DFT results

r²SCAN predicts that Ca₃Sn intermetallic [P6₃/m] (remark: metallic, and in good metals electrons carry most of the heat) has a bulk-to-shear modulus ratio of 1.39, a longitudinal elastic wave velocity (vl) of 4.06 km s⁻¹, a transverse sound velocity of 2.46 km s⁻¹, a mean sound velocity vm of 2.72 km s⁻¹, a ΘD of 256 K and a glass limit of κ_lat of 0.50 W/(m K).

r2SCAN+rVV10 predicts that Sc₁₂Ir₃Br₁₆ (scandium iridium bromide) [P1̄] has a minimum scandium–bromine bond distance d_min of 2.65 Å and a minimum scandium–iridium bond distance d_min of 2.68 Å.

r²SCAN gives Ti₈CoAg₃ intermetallic [P4/mmm] a principal component of the electric field gradient at the cobalt site of -0.54 ×10²¹ V/m², a ηQ(Co) of 0.00, a magnitude of the Co quadrupole coupling constant of 5.51 MHz and a highest ν_NQR(Co) of 1.18 MHz.

r2SCAN+U+rVV10 predicts that CoAs₄F₁₈ [P2₁/c] has a principal component of the electric field gradient at the cobalt site of 9.03 ×10²¹ V/m², a ηQ(Co) of 0.11, a magnitude of the Co quadrupole coupling constant of 91.7 MHz and a highest ν_NQR(Co) of 19.6 MHz.

r2SCAN + spin-orbit coupling gives ZnC₂H₆ [P2₁/c] a valence-band spin splitting Δv of 0.00 meV, an α (VB spin splitting) of 0.00 eV Å, an energy separation of the spin-split conduction bands of 0.00 meV and a spin-splitting coefficient αCB of 0.00 eV Å.

r2SCAN+rVV10 predicts that RbTlAgCl6 [C2] has a minimum silver–chlorine bond distance d_min of 2.46 Å, a minimum thallium–chlorine bond distance d_min of 2.51 Å and a minimum rubidium–chlorine bond distance d_min of 3.22 Å.

r²SCAN gives Sc₃Zr₂ intermetallic [C2/m] a free-carrier plasma frequency of 2.18 eV, an rms band velocity at the Fermi level of 2.36 ×10⁵ m/s, a ρλ of 26.2 ×10⁻¹⁶ Ω m², a min. plasma freq. of 1.69 eV, a largest intraband plasma frequency of 2.79 eV and a ρ0λ along the best axis of 17.2 ×10⁻¹⁶ Ω m².

HSE06 predicts that PuCs₂I₄Cl₂ [C2/m] has a calculated energy band gap of 1.6 eV.